DFT-HSE06 gives In$_3$N$_2$P (#156) (+2% uniaxial strain parallel to [11$\bar{2}$0]) a volume of 19 Å³/atom.
r²SCAN+SOC predicts that Ti2HfC3 (Immm) has a volume of 11 Å³/atom.